DFT results

DFT (PBEsol) predicts that ordered Cd<sub>0.4</sub>Hg<sub>0.4</sub>Zn<sub>0.2</sub>Se in I-4m2, tetragonal has a lowest optical phonon frequency at Γ (imaginary shown as negative) of 17.38 cm^-1.

DFT (PBEsol) predicts that Y2ScBiS6 in C2/m, monoclinic has an average of the 6 shortest interatomic distances from the Bi site of 2.766 Å.

r2SCAN meta-GGA gives Mg6SiGe3 in Imma a computed E<sub>g</sub> of 0.0 eV.

r²SCAN+rVV10 gives ScLu<sub>3</sub>Sb<sub>4</sub> in Pm-3m, cubic (uniaxial [111] strain of +3%) a uniaxial stress (+ tensile, − compressive) of 2.139 GPa.

MS-B86bl gives GaHgMn<sub>2</sub> in P4/mmm, tetragonal a total magnetic moment per atom of 1.6 Bohr magnetons per atom.

r2SCAN meta-GGA gives Sn4Mg2S3Se3 in C2/m (at 6 GPa) a density of states N(E) averaged over approximately E<sub>F</sub> ± 0.4 eV of 0.065 states/eV per atom.

MACE-MPA-0 (machine-learned potential) predicts that Mn<sub>3</sub>TaZr<sub>2</sub> in P4/mmm, tetragonal has a B<sub>0</sub> of 156 GPa.

r2SCAN meta-GGA gives Ni<sub>3</sub>CoGeSi<sub>3</sub> in R3, rhombohedral ((0001) plane strained biaxially by +3%) a density of states N(E) averaged over approximately E<sub>F</sub> ± 0.2 eV of 0.321 states/eV per atom, an E<sub>strained</sub> − E<sub>unstrained</sub> of 17.81 meV per atom and a half-trace of the in-plane stress tensor (compression negative) of 7.877 GPa.

SevenNet-0 (machine-learned potential) gives NaSc2BiO6 in R3 a ΔE<sub>f</sub> of -2.3 eV per atom.

PET-OMat-S (machine-learned potential) predicts that CuZn<sub>2</sub>Y<sub>2</sub> in C2/m, monoclinic (constrained to the La<sub>2</sub>Zn<sub>2</sub>Cu lattice) has a G<sub>VRH</sub> of 13.98 GPa, an E<sub>VRH</sub> of 37.00 GPa, a Hill-averaged Poisson ratio of 0.324, a longitudinal sound speed in the polycrystalline material of 3.201 km s⁻¹, a transverse sound velocity v<sub>t</sub> of the polycrystalline aggregate of 1.634 km s⁻¹ and a Debye temperature from elastic constants of 190.0 K.

r2SCAN meta-GGA gives Au<sub>4</sub>NiPt<sub>5</sub> in P4/mmm, tetragonal (remark: doubtful: it includes the strain energy of another functional's geometry) a ΔE<sub>f</sub> of 0.0 eV per atom.

DFT (PBEsol) gives CdSrF<sub>4</sub> in I4<sub>1</sub>/a, tetragonal a volume per atom of 15 Å³ per atom.

HSE06 hybrid DFT gives AgGa2PSe2 in I-4m2 (-0.5% biaxial strain in the (001) plane) a volume per atom of 23 Å³ per atom.

r2SCAN meta-GGA predicts that MgHg2S3 in Cc has a median optical transition energy of 5.030 eV.

MS0 predicts that Ta<sub>2</sub>SrO<sub>6</sub> in P-31m, trigonal ((10-10) plane strained biaxially by +2.4%) has an E<sub>strained</sub> − E<sub>unstrained</sub> of 7.362 meV per atom and a half-trace of the in-plane stress tensor (compression negative) of 3.551 GPa.

PET-MAD-S 1.6 (machine-learned potential) gives Al<sub>6</sub>GaSb<sub>4</sub>As<sub>3</sub> in R3m, rhombohedral a ΔE<sub>f</sub> of -0.4 eV per atom.

HSE06 hybrid DFT predicts that Al<sub>5</sub>Rh<sub>2</sub>Ta in I4/mmm, tetragonal (under 6 GPa) has a density of states N(E) averaged over approximately E<sub>F</sub> ± 0.2 eV of 0.116 states/eV per atom, a G<sub>VRH</sub> of 115.0 GPa, an E<sub>VRH</sub> of 286.7 GPa, a single-crystal elastic constant C11 of 328.1 GPa, a single-crystal elastic constant C12 of 115.6 GPa and a single-crystal elastic constant C13 of 128.0 GPa.

DFT-LDA gives TiBiO3 in Pm-3m a density of states N(E) averaged over approximately E<sub>F</sub> ± 0.2 eV of 0.482 states/eV per atom.

r2SCAN meta-GGA predicts that Ag2ZnSiTe4 in I-4 has a volume per atom of 30 Å³ per atom.

DFT-LDA predicts that PbGe3 in I-42d has a density of states N(E) averaged over approximately E<sub>F</sub> ± 0.2 eV of 0.098 states/eV per atom.

r2SCAN meta-GGA predicts that HgCsN<sub>3</sub>O<sub>6</sub> in R3, rhombohedral (-4.5% biaxial strain parallel to (0001), zero out-of-plane strain) (remark: doubtful) has a harmonic average of the effective mass of holes over crystal directions of 1.281 m0.

PET-OMat-S (machine-learned potential) gives SnAg<sub>2</sub>La<sub>5</sub> in I4/mcm, tetragonal a lowest optical phonon frequency at Γ (imaginary shown as negative) of 28.04 cm^-1.

r2SCAN meta-GGA gives Cu<sub>9</sub>Mn<sub>2</sub>Sb in P4/mmm, tetragonal (under 1.5 GPa) a computed E<sub>g</sub> of 0.0 eV.

DFT (PBEsol) gives ordered Hg<sub>0.75</sub>Zn<sub>0.25</sub>Se in Amm2, orthorhombic ((100) plane strained biaxially by +1%) an E<sub>strained</sub> − E<sub>unstrained</sub> of 1.303 meV per atom and a half-trace of the in-plane stress tensor (compression negative) of 0.832 GPa.